LaSn<sub>2</sub> (P-3m1), cell parameters taken from SrSn<sub>2</sub> by PBEsol => lowest zone-center optical phonon frequency (negative if imaginary) 89.11 cm^-1